First-principles data

Rh(CH₂CHCH₂)₃ on Rh(111) with 7.6 preadsorbed CO per nm², simulation cell of 1.57 nm² in the surface plane; rev-vdW-DF2 (remark: an adsorbed state may be short-lived); minimum adsorbate–surface C–Rh distance 2.17 Å; longest rhodium-carbon bond length in the adsorbate 2.48 Å; max. C-C bond length (adsorbate) 1.44 Å